Computed values

formula  case  method  remark  lattice thermal conductivity at room temperature with defect scattering from force-constant changes only (defect mass neglected) [W/(m·K)]
4H-silicon carbide  interstitial O, 4H polytype, -2 charge state, defect concentration 1×10²⁰ cm⁻³, free-carrier scattering neglected, directionally averaged  r²SCAN + T-matrix and Boltzmann transport  this method missed its lab check on dopants that give free carriers; the defect's scattering is probably a little low  289